| formula | symmetry | case | method | remark | result |
|---|---|---|---|---|---|
| the aqueous cleavage of the Si-N bond of Si(NH2)3-NH2 (a cluster model of silicon nitride) by acid hydrolysis with H3O⁺ | - | 2 further explicit waters, etchant at 1 mol/L, associative path | LC-ωPBE-D3(BJ)/SMD//B3LYP-D4 | this method missed its lab check; the change with temperature is unreliable; ωB97M-V's Si-N barriers are far below those from measured etch rates | log10(k$_{Eyring}$/s⁻¹) per bond at 80 °C with 1 mol/L etchant 7.2; log10(k$_{Eyring}$/s⁻¹) per bond at 160 °C with 1 mol/L etchant 8.5 |
| Ge(111) with every top Ge atom bearing a single Br | - | etch step (*Ge)3GeBr + H2O(g) → (*Ge)3Ge(OH) + HBr(g) (H2O replacing Br), 1.25 nm² supercell | transition-state theory on ωB97M-V//r2SCAN+rVV10 with a CCSD(T) cluster correction | r2SCAN+rVV10 missed its lab check on barriers | log10 of the rate per empty site in s⁻¹ for gas-phase reactant at 1 Torr crossing the barrier at 25 °C -20.9; log10 of the rate per empty site in s⁻¹ for gas-phase reactant at 1 Torr crossing the barrier at 250 °C -11.5; log10 of the rate per empty site in s⁻¹ for gas-phase reactant at 1 Torr crossing the barrier at 600 °C -6.4; log10 of the surface reaction rate constant in s⁻¹ at 25 °C, from the adsorbed state -13.9 |
| the gas-phase abstraction Cu(P(CH3)3)(acac) + O → Cu(P(CH2)(CH3)2)(acac) + OH | - | acac: acetylacetonate | ωB97X-D3(BJ) | - | C–H bond distance (reacting bond, first reactant) 1.10 Å; MBO of the reacting C–H bond in reactant 1 0.94; net charge on the Cu atom in reactant 1 by Hirshfeld partitioning 0.29 e; Hirshfeld charge of the reaction-site C atom in the first reactant -0.17 e |
| protonolysis intermediate (RhF$_{6}$ + HCl → RhClF$_{5}$ + HF, gas phase) | - | quartet state, no reacting bonds besides the old Rh-F and the new H-F | PW6B95-D3(BJ)//ωB97X-D3(BJ) | not checked against measurements | enthalpy relative to the separated reactants at 298 K -69.7 kJ/mol |
| adsorbate-free hexagonal-phase La$_{2}$O$_{3}$(0001) | - | ordered monolayer of the sulfonic acid C6H6O3S (R-SO3H → RSO3* + H*, R = phenyl, H* on a surface anion), coverage 4.99 molecules nm⁻², 2 per surface cell | rev-vdW-DF2 | this kind of calculation missed its lab check; such changes were mostly too negative; includes a rearrangement of the surface | vacuum level shift ΔE$_{vac}$ on coating, excluding band bending -1.36 eV |
| β-Ga2O3 | C2/m | C on O's site next to Si on Ga's site, charge 0, spin 1/2, on the Ga site with 4 O at a mean 1.84 Å and the O site with 3 Ga at a mean 1.87 Å, about C1 symmetry, nucleus: Ga with 3 O at 1.86 to 1.91 Å and 1 C at 1.89 Å, 1.89 Å from the atom with the most spin | hybrid DFT (HSE06) | the isotropic part lacks core polarization | Fermi contact term for ⁶⁹Ga -178 MHz; b(⁶⁹Ga) (axial hf term, A∥ = a + 2b) 5.60 MHz |
| Al$_{3}$O$_{3}$N glass | - | reaction Al-N + NH3 → Al-NH2 + H-N of one molecule with one Al-N bond, one typical bond, r(Al–N) = 2.04 Å, CN(attacked Al) = 4 O + 1 N, CN(leaving N) = 4 Al, θ at N = 108°, 117°, 124° relative to the bond | rev-vdW-DF2 on r2SCAN+rVV10 geometries | the same calculation in r2SCAN+rVV10 missed its lab check on reaction energies; a learned potential made the glass; other bonds change too; the search is unsure in glasses with a metal; the molecule splits at another bond first | net reaction energy E$_{rxn}$ (reference: molecule in vacuum and empty glass matrix, negative values favorable) 2.02 eV |
| reaction Ni(NO)* → Ni* + NO* on Ni/Si-terminated NiSi(010) (axes b < a < c) | - | - | r2SCAN+rVV10//rev-vdW-DF2 | the same calculation in rev-vdW-DF2 missed its lab check | E$_{TS}$ − E$_{IS}$, with the adsorbed reactant as initial state 0.58 eV |
| (111) face of bare platinum | - | ordered monolayer of the phosphonic acid C6H7O3P (R-PO(OH)2 → RPO3H* + ½ H2, R = phenyl), coverage 5 molecules nm⁻², 2 per surface cell | optB88-vdW on rev-vdW-DF2 geometries | this kind of calculation missed its lab check; such changes were mostly too negative; noisy by about 0.05 eV; includes a rearrangement of the surface | work function shift relative to the uncoated surface -2.59 eV |
| gaseous dicarbonyl(cyclopentadienyl)cobalt (CoCp(CO)2) | - | O atom (bonded to C; one of 2 alike), isolated molecule | all-electron r2SCAN ΔSCF on r2SCAN+rVV10 geometries | - | ΔE$_{B}$(O 1s) relative to O bound to 2 H in H$_{2}$O(g) -0.89 eV |
| amorphous In-Ga oxide (In:Ga = 2:1) | - | In atom (bonded to 5 O; to 6 O without the defect; 3.12 Å from the defect) at two interstitial H from a split H2 (charge 0; as one H on metal and a hydroxyl; the metals nearest to either H are In at 1.7 Å, Ga at 2.5 Å, In at 2.7 Å, In at 2.8 Å and In at 3.0 Å) | DFT (r2SCAN) | such values missed their lab check, which had only other elements; a learned potential made the glass | ¹¹⁵In quadrupolar coupling constant C_Q 237 MHz; EFG asymmetry parameter η 0.56 |
| gaseous MoCl4(NCMe)2 | - | name: bis(acetonitrile)tetrachloromolybdenum | G0W0@ωB97X-D3(BJ)//ωB97X-D3(BJ) | not checked against measurements | vertical ionization energy from occupied level 19 (counted from the HOMO, degenerate levels as one) 23.1 eV; vertical ionization energy from occupied level 20 (counted from the HOMO, degenerate levels as one) 23.5 eV; vertical ionization energy from occupied level 21 (counted from the HOMO, degenerate levels as one) 25.9 eV; vertical ionization energy from occupied level 22 (counted from the HOMO, degenerate levels as one) 30.1 eV |
| clean (110) surface of tantalum | - | surface Ta atom (bonded to 2 H and 10 Ta; level with the adsorbate-free surface's top heavy atom; one of 2 alike) beside reacted SiH3(NiPr2) (split into C6H14NSi (on Ta) and 3 × H (on Ta)), θ = 0.81 nm⁻² | r2SCAN ΔSCF on r2SCAN+rVV10 geometries | its lab check passed, but had no case like this; other products may be lower | Ta 4f7/2 core-level binding energy (CLBE, Fermi-level reference, aligned to one measured peak) 22.06 eV; ΔBE(Ta 4f7/2) vs. the substrate peak 0.49 eV; initial-state contribution to the Ta 4f7/2 core-level shift relative to the substrate peak 0.56 eV; Ta 4f7/2 final-state shift vs. the substrate line -0.07 eV |
| interstitial H near the interface of SiO2 on relaxed Si0.25Ge0.75(001) | - | 8.6 Å into Si$_{0.25}$Ge$_{0.75}$ from interface 1, bonded to 1 Ge + 1 Si at charge +1 and to 1 Si at charge -1 | HISS | one site in one model; shallow levels aren't counted | charge state with minimum formation energy at the Si$_{0.25}$Ge$_{0.75}$ VBM 1 e; stable charge state for the Fermi level at the Si$_{0.25}$Ge$_{0.75}$ conduction band minimum -1 e |
| Zn_Hf defect near the interface between amorphous HfO$_{2}$ and the amorphous In$_{3}$GaZn$_{2}$O$_{8}$ beneath it | - | d = 0.9 Å from interface 2 into a-HfO$_{2}$, local coordination 8 × O | hybrid DFT (HSE06) | one site in one model | total spin magnetic moment (q = -2) 0.00 μ_B; Zn–O bond length, the shortest bond of the Zn atom, in charge state -2 1.975 Å; IAO partial charge on Zn (charge state -2) 1.52 e |
| aqueous [Ce(C$_{4}$H$_{2}$O$_{4}$)(H$_{2}$O)$_{8}$]⁺ ion | - | capped square antiprismatic, doublet, ligand bound by 1 carboxyl O; ligand, in any protonation state: maleate | ωB97M-V/SMD//B3LYP-D4 with no outer waters | - | Ce–ligand Wiberg bond order (carboxyl O donor) 0.43; minimum Ce–water Wiberg bond order 0.25; maximum Ce–OH₂ Wiberg bond index 0.31 |